{"formula": "monoclinic Fe2 Nb9 Ru1", "sg": "C2/m", "case": "(001) plane strained biaxially by -1%", "xc": "SevenNet-0 (machine-learned potential)", "lowest zone-center optical phonon frequency (negative if imaginary) [cm^-1]": 27.16}
{"formula": "triclinic Cd2 Mg3 O6 Zn1", "sg": "P1", "xc": "PBEsol", "remark": "doubtful", "reciprocal of the direction-averaged inverse hole effective mass [m_0]": 0.820}